Calculated properties

Q: What does r2SCAN give for Rb2KGaO(O2)2 (#2)?
A: The hole self-trapping energy is 1.25 eV and the depth of the self-trapped hole's level is 2.72 eV.